Within HSE06, the (11-20) surface of Si5C3 (P3m1) (7.9 Å film) is found to have a density of states within about 0.2 eV of the Fermi level of 0.193 states/eV per atom.
Within HSE06, FeCo3Pd3(1 0 0) (Imm2, no. 44) (4.0 Å thick film) is found to have a density of states within about 0.2 eV of the Fermi level of 0.254 states/eV per atom, a spin polarisation near the Fermi level of -7.47 % and a largest spin moment on one atom of 3.468 μB.